First-principles data

* monoclinic HfO₂ in P2₁/c, C_O-Sc_Hf complex, charge 0, spin 1/2, on the O site with 3 Hf at a mean 2.08 Å, about C1 symmetry, nucleus: Sc with 6 O at 2.11 to 2.22 Å and 1 C at 2.29 Å, part of the defect, 2.29 Å from the atom with the most spin: DD-PBE0 on HSE06 geometries net spin on the atom (in its Voronoi cell) 0.011 electrons
* 4H-SiC in P63mc, Ag on Si's site, 4H polytype, charge +1, spin 1, on the hexagonal site of Si, about C1 symmetry, nucleus: Si with 4 C at 1.85 to 1.89 Å, 1.85 Å from the atom with the most spin: DD-PBE0 on HSE06 geometries net spin on the atom (in its Voronoi cell) 0.012 electrons